Calculated properties

the surface reaction Ru(CO)2(ads) → Ru(CO)(ads) + CO(ads) on Ru(0001) at an initial CO coverage of 7.9 nm⁻² (surface cell area 1.02 nm²) was studied in RPBE//rev-vdW-DF2 (remark: the barrier may be too high, as the path starts above the reactants' lowest state), where its ΔETS relative to the clean surface (gas-phase reference for both) equals 2.50 eV.